First-principles data

We ran r2SCAN+rVV10 on a vacuum-separated Hf₀.₅Zr₀.₅O₂ (110) slab containing 6 cation planes and constructed from the tetragonal structure (space group P42/nmc) (alternating Hf/Zr planes, 2 Cl substituting for each of 1 O per 26 Å² per side, indexed to a 3.6 × 3.6 × 5.2 Å cell) (remark: not checked against measurements; the film left that phase as it relaxed, and what it became depends on the search) and found that its mean bond length of Cl bound to 1 cation (at the face with the higher vacuum level) is 2.39 Å, its mean Bader charge of Cl bound to 1 cation (at the face with the higher vacuum level) is -0.58 e, its mean bond length of Cl bound to 3 cations (at the face with the higher vacuum level) is 2.69 Å, its mean Bader charge of Cl bound to 3 cations (at the face with the higher vacuum level) is -0.67 e, its mean bond length of O bound to 2 cations (at the face with the higher vacuum level) is 1.93 Å and its mean Bader charge of O bound to 2 cations (at the face with the higher vacuum level) is -1.16 e.